| Compound | Symmetry | System | Functional | Remark | Result |
|---|---|---|---|---|---|
| gas-phase reaction MoCl2(NH2)3 → MoCl(NH2)3 + Cl | - | - | ωB97M-V//PBE0-D3(BJ) | a ground state's spin is unsure | bond dissociation energy at 298 K (as an enthalpy) 317.9 kJ mol⁻¹; Gibbs free energy of reaction at 298 K and 1 bar 271 kJ mol⁻¹; Gibbs free energy of reaction at 500 K and 1 bar 238 kJ mol⁻¹; Gibbs free energy of reaction at 700 K and 1 bar 206 kJ mol⁻¹ |
| single F atom inserted into amorphous WSi₂ | - | in one cell, at the most stable site, with nearby atoms Si 1.73, Si 2.36, Si 2.45 Å away | DFT-r2SCAN | a learned potential made the glass | AIM charge of F -0.93 e; approximate partial molar volume of fluorine (per atom) 3.0 Å³; maximum host-atom displacement d_max (found for silicon) 0.82 Å |
| CH₃-terminated Si(111) (one CH₃ per surface Si atom) | - | band of the symmetric C-H stretch of CH3 bonded to Si (9 modes per cell), 1.2 nm² cell | DFT-PBEsol | not checked against measurements | IR intensity per cell with the field normal to the surface 25 km/mol |
| hydroxyl-terminated α-Al₂O₃(0001) at a bridging OH coverage of 15.3 nm⁻² | - | P atom (in F4P; bonded to 4 F, and to O of the surface) of reacted PF5 (split into F4HOP (with OH from the slab, with no bond to the surface) and F (on Al)), coverage 0.73 per nm² | HSE06 ΔSCF on r²SCAN+rVV10 geometries | its lab check passed, but had no case like this; other products may be lower | phosphorus 2p3/2 ionisation energy referred to the adsorbate-free surface's vacuum level after calibration against a single measured line 141.44 eV |
| the aqueous cleavage of the Si-N bond of SiH(OH)2-NHSiH3 (a cluster model of silicon nitride) by HF with H3O⁺ | - | 3 further explicit waters, etchant at 1 mol/L, its parts already together, associative path | DLPNO-CCSD(T)/CBS//B3LYP-D4 plus ωB97M-V/SMD solvation | this method missed its lab check | Gibbs free energy of the reactant complex relative to the separated reactants at 25 °C 22.7 kJ mol⁻¹; Gibbs free energy difference ΔG at 25 °C of transition state 1 (Si-F formation accompanied by H transfer) with respect to the sum of the isolated reactants 27.8 kJ mol⁻¹; ΔG_IM relative to the sum of the isolated reactants (adduct intermediate, T = 25 °C) -28.2 kJ mol⁻¹; relative free energy of TS2 at 25 °C (Si-N cleavage, separated reactants taken as zero) -21.7 kJ mol⁻¹; G_rel of the product complex (25 °C, reference: infinitely separated reactants) -72.3 kJ mol⁻¹ |
| Ca₃Ti₂O₇ in the Ruddlesden-Popper structure | - | (001) film at -2% biaxial strain, space group Cmc21 | DFT (LDA) | not checked against measurements | strain energy relative to the unstrained cell 85.0 meV per formula unit; mean of the two in-plane principal stresses (tension taken as positive) -4.6 GPa |
| low-density non-crystalline InGaZnO₄ (mass density 5.24 g/cm³) | - | In atom (bonded to 6 O at 2.05 to 2.50 Å), defect-free, quenched sample 8 | LAK on r²SCAN geometries | such values missed their lab check, which had only other elements; a learned potential made the glass | C_Q(¹¹⁵In) 315 MHz |
| monolayer MoS2, with one top S in 16 missing | - | etch step CCl4(g) → CCl3 (near the surface, with no covalent bond to it) + Cl (on 3 Mo) (CCl4 breaking its C-Cl bond), 1.40 nm² cell | HSE06-D3(BJ)//r²SCAN+rVV10 | not checked against measurements | reactant adsorption energy before reaction (negative means binding) -0.58 eV |
| p-OSG (SiCOH) with 2 CH3 per 3 Si (cell composition Si₂₇C₁₈O₄₅H₅₄) | - | one Xe atom, at one cell's lowest site, centred 3.23 Å from the nearest atom of the undisturbed glass, closest contact Xe to H 3.27 Å | r²SCAN on r²SCAN+rVV10 geometries | not checked against measurements; the glass is a bond-switching model | solution energy E_sol (gas-phase reference, negative = bound) -0.07 eV |
| Ni₂ScSi₂ | #139 | - | DFT-r2SCAN | not checked against measurements | Ni p-state weight in the summed PDOS at E_F 2 %; PDOS_Ni-d(E_F)/ΣPDOS(E_F) 46 % |
| breaking of the Si-N bond by HF₂⁻(aq) in SiN_x modeled as the cluster Si(NH₂)₂F-NHSiH₃ | - | 1 further explicit water, etchant at 1 mol/L, an alternative to the lowest path found, associative path | ωB97M-V/SMD//B3LYP-D4 | this method missed its lab check; with so few waters the separated reactants lie too high, so the etchant seems too reactive; ωB97M-V's Si-N barriers are far below those from measured etch rates | ΔG‡(25 °C, largest rise from reactants or any earlier minimum) 53.5 kJ mol⁻¹ |
| rutile-type TiO₂ with 2 substitutional Gd on the Ti sublattice and 1 vacancy on the O sublattice per 16-formula-unit cell | - | lowest arrangement found, stress-free, space group P1, the ideal rutile cell's axes a ≤ b | PBEsol on r²SCAN+rVV10 geometries | not checked against measurements; the rutile cell is partly reconstructed; the rutile cell can't hold a distortion that may lower it | mean Born effective charge Z*_aa of O -2.81 e; average Z*_bb(O) -2.78 e; average dynamical effective charge of oxygen in the c direction -3.29 e |
| gaseous ZrCp(NMe2)2 | - | name: (cyclopentadienyl)bis(dimethylamido)zirconium | ωB97M-V without VV10//ωB97X-D3(BJ) | - | permanent dipole moment 0.65 D |
| the gas-phase reaction Bi(iBu)Cl2 → BiCl2 + iBu | - | - | PBE0-D3(BJ) | - | Bi-C internuclear distance to the outgoing ligand in the undissociated reactant 2.245 Å; total bond order to the leaving ligand (Wiberg-Mayer analysis) 0.92; relaxed force constant of the bond that breaks 176 N/m; total Bader charge of the departing ligand in the reactant complex -0.22 e; vertical electronic dissociation energy (unrelaxed fragments) 249 kJ mol⁻¹ |
| α-GeSe | #62 | Ru at an interstitial site | r²SCAN+rVV10 | - | Bader charge of the Ru atom in charge state +2 0.03 e; Bader charge of the Ru atom in charge state 0 -0.13 e; Bader charge of the Ru atom in charge state -1 -0.11 e; Bader charge of the Ru atom in charge state -2 -0.19 e |
| m-HfO₂ | - | Fe at an interstitial site, charge +3, spin 3/2, about Ci symmetry, nucleus: O with 1 Fe at 1.84 Å and 3 Hf at 2.17 to 2.23 Å, 1.84 Å from the atom with the most spin, mean of 2 alike | DFT-HSE06 | - | principal component of A(¹⁷O) with the smallest absolute value -2.41 MHz; ¹⁷O principal hyperfine coupling constant (middle by magnitude) 3.51 MHz; ¹⁷O principal hyperfine coupling constant (largest in magnitude) -6.68 MHz; core spin-polarisation contribution to A_iso(¹⁷O) -0.03 MHz |